Simulation summary

With N12, we obtain for Mg2Hg3Se3Te2 (R3m) (remark: without LO-TO splitting) a highest optical phonon frequency at Γ of 311 cm⁻¹.
Calculations on YScO4 (Cm, no. 8) (under biaxial strain of +2% in the (010) plane) with SOGGA yield a mean high-frequency relative permittivity of 4.616 and a static refractive index n(0) averaged over directions of 2.149.
With r2SCAN+SOC, we obtain for Hf2CN (Pmma, no. 51) (in the Nb2CN lattice) an electronic DOS in a window of about ±0.2 eV centered on the Fermi energy of 0.248 states/eV per atom.
With DFT-r2SCAN, we obtain for Ca2CdO3 (Immm) a frequency of the lowest Γ-point optical mode (negative values denote imaginary frequencies) of 123.5 cm⁻¹, an orientation-averaged phonon thermal conductivity at 300 K of 11.16 W/(m K) and a directionally averaged lattice thermal conductivity at 300 K without isotope scattering of 11.30 W/(m K).
Calculations on In2Se (P-3m1, no. 164) (under biaxial strain of -1.5% in the (11-20) plane) with DFT (LDA) yield a cell volume per atom of 25.4 Å³/atom.
Calculations on AgTi4SnC2 (P-6m2) with DFT-r2SCAN yield an intrinsic resistivity at 300 K of 39.3 micro-ohm cm.
With rev-vdW-DF2, we obtain for In3AlN2P2 (Amm2, no. 38) a cell volume per atom of 19.3 Å³/atom.
With DFT-r2SCAN, we obtain for CsBe4P3 (P4/mmm, no. 123) a calculated direct band gap of 1.202 eV.
With DFT-HSE06, we obtain for NaZn2GaO4 (I-42m, no. 121) ((110) biaxial strain, ε∥ = +2%, ε⊥ = 0) a calculated band gap of 3.23 eV.
With DFT-r2SCAN, we obtain for PtPdAgSi (P4mm, no. 99) an in-plane ρ0 × λ (⊥ c) of 11.72 10⁻¹⁶ Ω m² and a ρ × λ parallel to the c axis of 14.62 10⁻¹⁶ Ω m².
With r2SCAN+D3(BJ), we obtain for B6P2AsSb3 (P3m1) (remark: doubtful: it includes the strain energy of another functional's geometry) a ΔEf of 0.11 eV/atom.
Calculations on Fr3Cs3H2Cl4 (C2/m) with DFT-r2SCAN (remark: without LO-TO splitting) yield a highest optical phonon frequency at Γ of 558 cm⁻¹.
With r2SCAN+rVV10, we obtain for RuCoNiAl3 (P4mm, no. 99) (under biaxial strain of +1% in the (001) plane) a cell volume per atom of 12.3 Å³/atom.
With DFT-HSE06, we obtain for MgPbSSe (R3m, no. 160) a calculated direct band gap of 1.742 eV.
Calculations on InN (under biaxial strain of -4.5% in the (10-10) plane) with DFT-PBEsol yield an energy relative to the unstrained structure of 43.16 meV atom⁻¹ and a ⟨σ∥⟩ (tension positive) of -9.848 GPa.
Calculations on HfTiAu2 (P4mm) (-1.5% biaxial strain in the (001) plane) with PET-MAD-S 1.6 (machine-learned potential) yield an energy relative to the unstrained structure of 4.218 meV atom⁻¹ and a ⟨σ∥⟩ (tension positive) of -2.457 GPa.
With MS-PBEl, we obtain for Mo2Ge (P-31m, no. 162) (remark: doubtful: it relaxed to a cell whose proportions differ from the given one's by over 8%) an electronic DOS in a window of about ±0.4 eV centered on the Fermi energy of 0.575 states/eV per atom.
With PET-MAD-S 1.6 (machine-learned potential), we obtain for Fr2AsOCl4F (I4mm, no. 107) a cell volume per atom of 27.6 Å³/atom.
With r2SCAN-L, we obtain for Cu3ScAl2O6 (C2/m, no. 12) (remark: doubtful) a hole effective mass (harmonic mean over directions) of 3.420 m_e.
With MACE-MPA-0+D3(BJ) (machine-learned potential), we obtain for ordered ZnS0.5Se0.5 (R3m, no. 160) a cell volume per atom of 21.1 Å³/atom.
Calculations on RuCu3 (Pmmm) with DFT-PBEsol yield a cell volume per atom of 12.0 Å³/atom.
With AM05, we obtain for Ag2SiS3 (Cc, no. 9) a calculated band gap of 1.47 eV.
Calculations on Ni2GeSi (Pmn21) with DFT-r2SCAN yield a ΔEf of -0.36 eV/atom.
With DFT-r2SCAN, we obtain for pyrite IrO2 a ρ of 12.81 g/cm^3, a mean nearest-neighbour distance of 1.997 Å, a unit-cell edge length a of 4.881 Å and an average of the 6 shortest interatomic distances from the Ir site of 1.997 Å. As measured, IrO2 (tetragonal, P42/mnm) has a density of 11.7 g/cm³ (298 K).